Calculated properties

a-InZnO (In:Zn = 2:1), O atom (bonded to 4 In; to 3 In without the defect; 3.73 Å from the defect) at interstitial H (charge -1; as H on metal; nearest metals In at 1.8 Å, In at 1.9 Å, Zn at 2.6 Å, In at 3.2 Å and Zn at 3.5 Å) / DFT (r2SCAN) (remark: such values missed their lab check; a learned potential made the glass; usually not the lowest form at this charge) / nuclear quadrupole coupling constant C_Q of ¹⁷O 2.82 MHz / quadrupolar asymmetry 0.53
a-InZnO (In:Zn = 5:1), O atom (bonded to 3 In and 1 Zn at 2.01 to 2.28 Å), defect-free, quenched sample 6 / DFT (r2SCAN) (remark: such values missed their lab check; a learned potential made the glass) / nuclear quadrupole coupling constant C_Q of ¹⁷O -1.79 MHz / quadrupolar asymmetry 0.65
a-InGaO (In:Ga = 1:5), O atom (bonded to 1 In and 2 Ga; 3.01 Å from the defect) at interstitial H (charge -1; as H on metal; nearest metals Ga at 1.6 Å, Ga at 1.9 Å, Ga at 2.6 Å, Ga at 2.9 Å and Ga at 3.0 Å) / LAK on r2SCAN geometries (remark: such values missed their lab check; a learned potential made the glass; usually not the lowest form at this charge) / nuclear quadrupole coupling constant C_Q of ¹⁷O 5.83 MHz
amorphous multicomponent oxide with In, Ga and Zn cations in a mole ratio of 1:4:1, O atom (bonded to 3 Ga; 2.38 Å from the defect) at an O vacancy (charge 0; the missing O was bonded to 3 Ga and 1 Zn; nearest metals Ga at 1.4 Å, Ga at 1.8 Å, Ga at 2.4 Å, Zn at 2.5 Å and Ga at 3.7 Å) / LAK on r2SCAN geometries (remark: such values missed their lab check; a learned potential made the glass) / nuclear quadrupole coupling constant C_Q of ¹⁷O -5.69 MHz
amorphous multicomponent oxide with In, Ga and Zn cations in a mole ratio of 2:1:3, O atom (bonded to 1 In, 1 Ga and 2 Zn at 1.91 to 2.17 Å), defect-free, quenched sample 3 / HSE06 on r2SCAN geometries (remark: such values missed their lab check; a learned potential made the glass; the sign means little, as η is near 1) / nuclear quadrupole coupling constant C_Q of ¹⁷O -2.66 MHz
a-GaZnO (Ga:Zn = 5:1), O atom (bonded to 2 Ga and 1 Zn at 1.84 to 2.01 Å), defect-free, quenched sample 5 / HSE06 on r2SCAN geometries (remark: such values missed their lab check; a learned potential made the glass) / nuclear quadrupole coupling constant C_Q of ¹⁷O 5.70 MHz
a-InGaO (In:Ga = 1:2), O atom (bonded to 3 Ga; 3.30 Å from the defect) at interstitial H (charge -1; as H on metal; nearest metals Ga at 1.5 Å, Ga at 2.8 Å, Ga at 3.0 Å, Ga at 3.3 Å and In at 3.4 Å) / HSE06 on r2SCAN geometries (remark: such values missed their lab check; a learned potential made the glass; usually not the lowest form at this charge) / nuclear quadrupole coupling constant C_Q of ¹⁷O 6.31 MHz
a-GaZnO (Ga:Zn = 1:5), O atom (bonded to 2 Ga and 1 Zn; 4.00 Å from the defect) at interstitial H (charge -1; as H on metal; nearest metals Zn at 1.6 Å, Ga at 1.7 Å, Ga at 3.1 Å, Zn at 3.2 Å and Zn at 3.4 Å) / LAK on r2SCAN geometries (remark: such values missed their lab check; a learned potential made the glass; usually not the lowest form at this charge) / nuclear quadrupole coupling constant C_Q of ¹⁷O 5.09 MHz
underdense amorphous InGaZnO₄ of density 5.24 g/cm³, O atom (bonded to 2 In and 1 Zn; 3.72 Å from the defect) at interstitial H (charge +1; as a hydroxyl; nearest metals Zn at 2.5 Å, Zn at 2.6 Å, Ga at 3.3 Å, Zn at 3.4 Å and In at 3.4 Å) / DFT (r2SCAN) (remark: such values missed their lab check; a learned potential made the glass; includes a lasting rearrangement of the glass; the sign means little, as η is near 1) / nuclear quadrupole coupling constant C_Q of ¹⁷O 5.36 MHz / quadrupolar asymmetry 0.90
amorphous multicomponent oxide with In, Ga and Zn cations in a mole ratio of 3:1:2, O atom (bonded to 1 In and 2 Ga; to 2 In and 2 Ga without the defect; 3.81 Å from the defect) at an O vacancy (charge 0; the missing O was bonded to 4 In; nearest metals In at 2.0 Å, In at 2.1 Å, In at 2.2 Å, In at 2.6 Å and Ga at 3.5 Å) / LAK on r2SCAN geometries (remark: such values missed their lab check; a learned potential made the glass; includes a lasting rearrangement of the glass) / nuclear quadrupole coupling constant C_Q of ¹⁷O 3.69 MHz
a-GaZnO (Ga:Zn = 2:1), O atom (bonded to 2 Ga and 1 Zn; 2.40 Å from the defect) at an O vacancy (charge +2; the missing O was bonded to 2 Ga and 1 Zn; nearest metals Ga at 2.3 Å, Ga at 2.5 Å, Ga at 2.6 Å, Zn at 3.1 Å and Ga at 3.4 Å) / LAK on r2SCAN geometries (remark: such values missed their lab check; a learned potential made the glass) / nuclear quadrupole coupling constant C_Q of ¹⁷O 4.94 MHz
amorphous In-Ga oxide (In:Ga = 2:1), O atom (bonded to 2 In and 2 Ga; 3.77 Å from the defect) at an O vacancy holding one H (charge +1; as H on metal; the missing O was bonded to 1 In and 2 Ga; nearest metals Ga at 1.8 Å, Ga at 2.0 Å, In at 2.6 Å, In at 3.3 Å and In at 3.3 Å) / DFT (r2SCAN) (remark: such values missed their lab check; a learned potential made the glass) / nuclear quadrupole coupling constant C_Q of ¹⁷O -2.82 MHz / quadrupolar asymmetry 0.57
amorphous In-Ga-Zn oxide (In:Ga:Zn = 2:1:2), O atom (bonded to 2 Ga and 2 Zn at 1.90 to 2.05 Å), defect-free, quenched sample 6 / DFT (r2SCAN) (remark: such values missed their lab check; a learned potential made the glass) / nuclear quadrupole coupling constant C_Q of ¹⁷O -2.37 MHz / quadrupolar asymmetry 0.74
amorphous multicomponent oxide with In, Ga and Zn cations in a mole ratio of 2:3:1, O atom (bonded to 2 Ga and 2 Zn; to 1 Ga and 2 Zn without the defect; 2.87 Å from the defect) at an O vacancy with one H 2.9 Å away (charge -1; as H on metal; the missing O was bonded to 2 In and 2 Ga; the metals nearest to the vacant site are Zn at 0.9 Å, In at 2.2 Å, In at 2.4 Å, Ga at 2.6 Å and Zn at 3.4 Å) / HSE06 on r2SCAN geometries (remark: such values missed their lab check; a learned potential made the glass; metals trap two of the electrons, and in HSE06 such forms are almost never as stable as charge +1) / nuclear quadrupole coupling constant C_Q of ¹⁷O -3.74 MHz
a-InZnO (In:Zn = 1:2), O atom (bonded to 1 In and 3 Zn at 1.96 to 2.20 Å), defect-free, quenched sample 4 / DFT (r2SCAN) (remark: such values missed their lab check; a learned potential made the glass) / nuclear quadrupole coupling constant C_Q of ¹⁷O -2.33 MHz / quadrupolar asymmetry 0.53
Ga₂O₃ (amorphous), O atom (bonded to 3 Ga; 2.23 Å from the defect) at an O vacancy (charge +2; the missing O was bonded to 3 Ga; nearest metals Ga at 1.6 Å, Ga at 2.0 Å, Ga at 2.1 Å, Ga at 3.6 Å and Ga at 3.6 Å) / LAK on r2SCAN geometries (remark: such values missed their lab check; a learned potential made the glass; includes a lasting rearrangement of the glass) / nuclear quadrupole coupling constant C_Q of ¹⁷O 6.02 MHz